{"formula": "wurtzite GaN", "sg": "P63mc, #186", "case": "Ca_Ga–Be_Ga, charge -1, spin 1/2, about C1 symmetry, nucleus: Ga with 4 N at 1.91 to 1.98 Å, 1.98 Å from the atom with the most spin", "xc": "DFT-HSE06", "remark": "the isotropic part lacks core polarization", "isotropic hyperfine parameter a(⁶⁹Ga) [MHz]": -84.9, "dipolar hyperfine coupling T(⁶⁹Ga) (A∥ = A_iso + 2T) [MHz]": -2.61}